Calculated properties

At the PBE (216 sites) level, VV⁰ in 3C-SiC with side Sn+C+C at (+0.8, −0.6, 0)% strain shows an axial zero-field splitting of 751.5 MHz, a C-13 Fermi contact constant AFC at C1 of 75.4 MHz and an anisotropic hyperfine constant b of ¹³C at C1 of 9.61 MHz. According to r2SCAN+rVV10, Hf2KN3 (P-3m1) has a mass per unit volume of 8.83 g cm⁻³ and an E_coh of 6.46 eV/atom. At the r2SCAN+rVV10 level, Ag3As2K3(0001) (R-3m) shows an ionization potential (semilocal DFT) of 2.63 eV and a semi-local DFT electron affinity (EA) of 1.34 eV. At the r2SCAN meta-GGA level, the (111) surface of scandium monogermanide (ScGe) (Cmcm) shows an electron work function of 4.15 eV.